Computed values

Q: What does r2SCAN+rVV10 give for SiMe3Cl adsorbed on fluorinated bixbyite Y2O3(111), with 3.1 bridging F per nm² (molecular adsorption, coverage 0.52 nm⁻²) (remark: at best metastable, as a reacted form is lower in r2SCAN+rVV10)?
A: The shortest bond length between an Cl atom of the adsorbate and an Y atom of the surface is 3.12 angstrom, the maximum adsorption-induced Si–Cl bond length change is 0.066 angstrom and the maximum adsorption-induced Si–C bond length change is -0.010 angstrom.